{"formula": "rhombohedral NaIn2NpBr6", "sg": "R3", "xc": "r2SCAN+U", "ΔH_f [eV/atom]": -1.43}